Calculated properties

crystal  space group  system  expt.  functional  electron affinity [eV]
PbGeBr2I2  P2/m  sheet, 1 layer  -  rVV10  4.4
zinc blende GaN  -  (110) surface, film thickness 4.8 Å  GaN (P63mc): electron affinity 4.06 eV (approximate)  HSE06@PBE  4.0